Computed values

When SmRu2Ge2 (space group I4/mmm) is calculated with GGA-PBE, the heat of formation is -0.6 eV atom⁻¹. When SrNi5GaP2 (space group Cmcm) is calculated with r²SCAN, the heat of formation is -0.6 eV atom⁻¹.